According to PBE+D3(BJ), a substitutional Br impurity at the Se site in 2H-WSSe (space group P63mc, #186) (substituted fraction x = 1/8) has an energy of substitution of 1.35 eV.
According to DFT-r2SCAN, a substitutional O impurity at the N site (site 3 of 4) in α-Si3N4 (substituted fraction x = 1/16) (remark: doubtful: it includes the strain energy of another functional's geometry) has an energy of substitution of 1.16 eV.
According to DFT-PBEsol, a substitutional Br impurity at the I site in rock-salt CsI (substituted fraction x = 1/16) has an energy of substitution of -0.34 eV.
At the DFT-r2SCAN level, a substitutional O impurity at the N site (site 3 of 4) in rhombohedral GeSi2N4 (space group R3m, #160) (substituted fraction x = 1/16) shows an energy of substitution of -0.11 eV.
At the PET-MAD-S 1.6 (machine-learned potential) level, a substitutional Ge impurity at the Sb site in monoclinic Ga4Al2As5Sb (space group Pm, #6) (substituted fraction x = 1/4) shows an energy of substitution of 0.71 eV.
At the MACE-MPA-0+D3(BJ) (machine-learned potential) level, Br substituting for S (site 3 of 3) in Sn2S3Se (space group P3m1) (1 in 12) shows an energy of substitution of -0.24 eV.
At the DFT (LDA) level, a substitutional Bi impurity at the vanadium site in trigonal WVS3Se (space group P3m1, #156) (substituted fraction x = 1/4) (remark: doubtful: it includes the strain energy of another functional's geometry) shows an energy of substitution of 5.26 eV.
According to DFT-PBEsol, a substitutional Sb impurity at the Te site (site 4 of 5) in monoclinic ordered Cd0.2Hg0.8Te (space group Cm, #8) (substituted fraction x = 1/15) has an energy of substitution of 0.77 eV.
According to MACE-MPA-0 (machine-learned potential), a substitutional Cu impurity at the Ca site (site 1 of 3) in trigonal CaZnO2 (space group P3m1, #156) (substituted fraction x = 1/12) has an energy of substitution of 4.86 eV.
According to DFT-PBEsol, a substitutional Fe impurity at the Ir site in rhombohedral IrCo3Si4 (space group R3, #146) (substituted fraction x = 1/4) has an energy of substitution of -0.05 eV.
At the DFT-r2SCAN level, a substitutional Mg impurity at the Co site in tetragonal NiCo2S4 (space group I41/amd, #141) (substituted fraction x = 1/8) shows an energy of substitution of -0.10 eV.
According to LAK, a substitutional P impurity at the S site (next to 6 Cd) in monoclinic ordered Mg0.25Cd0.75S (space group P21/m, #11) (substituted fraction x = 1/16) (remark: doubtful: it includes the strain energy of another functional's geometry) has an energy of substitution of 2.68 eV.